DFT results

GeSiO4 (P321), at 6 GPa / BLYP / orientationally averaged effective hole mass (harmonic average): 2.110 m0
rocksalt strontium sulfide (Fm$\bar{3}$m), at 3 GPa / TPSS / orientationally averaged effective hole mass (harmonic average): 0.521 m0
ZrOS (P213), +1.5% biaxial strain in the (001) plane / PW91 / orientationally averaged effective hole mass (harmonic average): 0.651 m0
Sr$_{2}$CaTi$_{2}$O$_{7}$ (I4mm), +1.5% uniaxial strain along [001], other dimensions held / DFT (PBE) / orientationally averaged effective hole mass (harmonic average): 1.379 m0 / strain-induced change in total energy: 1.974 meV/atom / uniaxial tensile stress (negative in compression): 3.541 GPa
Li5AgO2S (P4/mmm), +1.5% uniaxial strain along [100], other dimensions held / DFT (r2SCAN) / orientationally averaged effective hole mass (harmonic average): 1.162 m0
TiSiC2 (R3m) / DFT (r2SCAN) / orientationally averaged effective hole mass (harmonic average): 1.368 m0
ScPO$_{4}$ (scandium phosphate) (I$\bar{4}$), +1.6% biaxial strain in the (001) plane / DFT (PBE) (remark: doubtful) / orientationally averaged effective hole mass (harmonic average): 2.033 m0
CdSnGe2O7 (C2), -1.6% biaxial strain in the (001) plane / r2SCAN+rVV10 / orientationally averaged effective hole mass (harmonic average): 2.244 m0 / strain-induced change in total energy: 3.962 meV/atom / average in-plane stress (tensile positive): -2.780 GPa